Simulation summary

The (10-10) facet of Zr3CoAl3Sn2 (space group No. 189) (slab thickness = 18.1 Å) was studied in r²SCAN, where its vacuum work function equals 3.7 eV.